Task: estimate the SevenNet-0 (machine-learned potential) result for BiO4Ru (Cmcm, No. 63).
Answer: V/N 14 Å3/atom

Q: What does r2SCAN give for AuBr3K(100) surface (C2/m, No. 12) (thickness t = 21.5 Å)?
A: The mean nearest-neighbour distance is 2.626 angstrom, the slab thickness between the outermost nuclei is 21.36 angstrom and the minimum nearest-neighbour distance is 2.424 angstrom.

Q: What does HISS give for Zr3N2 (Immm)?
A: The DOS near E_F (about ±0.2 eV) is 0.324 states/eV per atom.

Task: estimate the HSE06+D3(BJ) result for a sheet of TaWO4 (Cm) (1 layer).
Answer: calculated energy gap 0.0 eV

Q: What does r2SCAN+rVV10 give for O(P) in In3NP2 (I-4m2, No. 119) (sublattice concentration 1/10)?
A: The substitution energy E_sub is -1.8 eV.

Q: What does r2SCAN give for IrMn3 (Fm-3m, No. 225)?
A: The V/N is 15 Å3/atom.

Q: What does LDA give for MgNa2Se4Sn(100) surface (I-4, No. 82) (thickness t = 13.8 Å)?
A: The ionization potential (IP) is 5.9 eV.

Task: estimate the PBEsol result for the (110) surface of ScAuCuGa (F-43m) (6.7 Å film).
Answer: calculated energy gap 0.0 eV

Task: estimate the r2SCAN result for Sc(Ti) in Al2Cu2Pd2TiZr (P-4m2, No. 115) (sublattice concentration 1/4).
Answer: lattice parameter a 4.391 angstrom, unit-cell edge length c 6.300 angstrom, average nearest-neighbor distance at the 8-coordinate dopant site 2.735 angstrom and per-atom volume change ΔV/V_0 1.007 %

Q: What does PET-OMAD-S (machine-learned potential) give for Ge3Si2C (P3m1) (remark: without LO-TO splitting)?
A: The highest phonon wavenumber at q = 0 (without LO–TO splitting) is 626 cm^-1.

Task: estimate the PBEsol result for Cr(Pd) (site 2 of 3) in vysotskite (PdS) (sublattice concentration 1/16).
Answer: net spin magnetic moment per cell 3.926 μ_B and largest atomic spin magnetic moment 3.190 μ_B

Q: What does rev-vdW-DF2 give for Zr substituting for Ta in TaTi3Si2Ge2 (Pmm2) (1 in 4) (remark: doubtful: it includes the strain energy of another functional's geometry)?
A: The substitution energy E_sub is -0.8 eV.

Task: estimate the WC result for GaInSb2 (C222, No. 21).
Answer: DOS near E_F (about ±0.4 eV) 0.423 states/eV per atom

Q: What does AM05 give for B(C) in CMo2NTa2 (P-3m1, No. 164) (sublattice concentration 1/4)?
A: The DOS near E_F (about ±0.4 eV) is 0.547 states/eV per atom.

Task: estimate the SevenNet-l3i5 (machine-learned potential) result for Co7Ga3(110) surface (C2/m, No. 12) (thickness t = 7.6 Å).
Answer: E_surf 2.0 J m-2

Q: What does HSE06 give for Ge2HfPd2Zr (Cm, No. 8) (remark: doubtful: it includes the strain energy of another functional's geometry)?
A: The mixing energy relative to ZrPdGe and HfPdGe in the P63mc structure is -1.362 meV atom⁻¹.

Task: estimate the HSE06 result for Al(In)[0] (site 2 of 2) in AlIn3P2Sb2 (Amm2, No. 38) (relative to the pure elements, supercell of 32 atoms).
Answer: E_f -0.4 eV

Task: estimate the PBEsol result for Ba(Sr) in AlSr2Zn7 (C222, No. 21) (sublattice concentration 1/6).
Answer: DOS near E_F (about ±0.4 eV) 0.487 states/eV per atom

Task: estimate the rVV10 result for Pb(Ti) (site 4 of 4) in HfN6NbTi4 (Pm, No. 6) (sublattice concentration 1/8).
Answer: DOS near E_F (about ±0.4 eV) 0.382 states/eV per atom

Q: What does rVV10 give for Se substituting for Te (next to 1 Sn, 1 Ti and 1 Zr) in Zr2TiSnTe8 (P2/m) (1 in 16)?
A: The substitution energy E_sub is -0.6 eV.

Q: What does HISS give for Ag2GeS2Te (Imm2)?
A: The calculated minimum vertical band gap is 1.391 eV.

Task: estimate the revTPSS result for Br6Cs2KMo (Fm-3m, No. 225).
Answer: net magnetization 0.3 μB/atom

Q: What does r2SCAN give for a neutral As vacancy (next to 4 Al) in InAl3As3Sb (Pm) (32-atom cell)?
A: The net spin magnetic moment per cell is 1 μ_B and the largest atomic spin magnetic moment is 0.138 μ_B.

Q: What does PBEsol+DMFT give for TiNiSi-type GeMnNi?
A: The maximum PM-phase persistent d-shell moment is 3.133 μ_B and the max. instantaneous d moment is 3.377 μ_B.

Q: What does mBEEF give for Pt3S4Te2(010) surface (C2/m, No. 12) (thickness t = 11.3 Å)?
A: The E_vac − E_F is 5.8 eV.

Task: estimate the MACE-MPA-0 (machine-learned potential) result for In3ScTi3(0001) surface (P63/m, No. 176) (thickness t = 11.7 Å).
Answer: E_surf 1.0 J m-2

Task: estimate the r2SCAN result for a sheet of In6S2Se3Te (Cm, No. 8) (1-layer-thick film) (remark: doubtful).
Answer: electron affinity 4.1 eV

Q: What does r2SCAN give for AsBe2P3Si2 (Pm, No. 6)?
A: The mean separation ⟨d⟩ between phosphorus and its 4 closest neighbors is 2.239 angstrom and the mean separation ⟨d⟩ between arsenic and its 4 closest neighbors is 2.240 angstrom.

Q: What does PBEsol give for the (001) surface of Nb4O5 (P42/nmc) (7.2 Å film)?
A: The E_vac − E_F is 4.1 eV.

Task: estimate the r2SCAN result for H-phase AlNTi2(10-10) surface (thickness t = 5.1 Å).
Answer: E_vac − E_F 4.2 eV

Task: estimate the rev-vdW-DF2 result for Sb(S) in Pt2SSe5Ta (P3m1, No. 156) (sublattice concentration 1/4).
Answer: DOS near E_F (about ±0.4 eV) 0.318 states/eV per atom

Task: estimate the rev-vdW-DF2 result for Pd3Se3Te (Cm, No. 8) (remark: doubtful: it includes the strain energy of another functional's geometry).
Answer: mixing energy relative to Pd3Te4 and Pd3Se4 in the C2/m structure 15.28 meV atom⁻¹